1. HfGeO4(100) [P4/nbm], 5.1 Å thick: r2SCAN+D3(BJ)-ATM ionization potential 7.69 eV
2. CdAlSbSe [R3m], (11-20) surface, 15.2 Å film: HSE12s ionization potential 5.55 eV
3. Ag2S3(100) [Fdd2], 15.0 Å thick: HISS ionization potential 6.24 eV
4. Sb2OSSe [C2/m], two-dimensional crystal, number of layers: 2: r2SCAN+D3(BJ) ionization potential 5.33 eV
5. Cs3IrH6 [Fm-3m], (110) surface, 6.3 Å film: DFT-LDA ionization potential 3.02 eV
6. Cd2ZnSe3(11-20) [P3m1], 8.4 Å thick: HISS ionization potential 6.61 eV
7. hexagonal BN, two-dimensional crystal, number of layers: 5: r²SCAN ionization potential 6.08 eV
8. SrSbO2Cl(100) [Cmcm], 5.6 Å thick: HSE12 ionization potential 7.05 eV